We ran r2SCAN on CaZnPb (P63mc) and found that its mean Ca Bader volume is 14.9 Å3, its mean Zn Bader volume is 21.9 Å3 and its mean Pb Bader volume is 37.5 Å3.

We ran r2SCAN on MgPdZn (Imma) and found that its mean Mg Bader volume is 6.6 Å3, its mean Pd Bader volume is 25.4 Å3 and its mean Zn Bader volume is 16.4 Å3.

We ran r2SCAN on WRu3 (Imm2) and found that its mean W Bader volume is 13.5 Å3 and its mean Ru Bader volume is 14.3 Å3.

We ran r2SCAN on KScH2As2O8 (C2/c) and found that its mean K Bader volume is 20.4 Å3, its mean Sc Bader volume is 8.3 Å3, its mean H Bader volume is 1.6 Å3, its mean As Bader volume is 7.8 Å3 and its mean O Bader volume is 17.1 Å3.

When FeRh4Ir4 (I4/mmm) is calculated with r2SCAN, the mean Fe Bader volume is 9.3 Å3, the mean Rh Bader volume is 13.5 Å3 and the mean Ir Bader volume is 15.2 Å3.

When Mg2ScSe3 (C2/m) is calculated with r2SCAN, the mean Mg Bader volume is 6.1 Å3, the mean Sc Bader volume is 11.9 Å3 and the mean Se Bader volume is 33.7 Å3.

We ran r²SCAN+rVV10 on Y6Ge2SiTe3 (C2/m) and found that its mean Y Bader volume is 16.6 Å3, its mean Ge Bader volume is 35.7 Å3, its mean Si Bader volume is 35.6 Å3 and its mean Te Bader volume is 40.7 Å3.

We ran r2SCAN on Ti4Mn3Ga (P4/mmm) and found that its mean Ti Bader volume is 10.6 Å3, its mean Mn Bader volume is 17.2 Å3 and its mean Ga Bader volume is 19.0 Å3.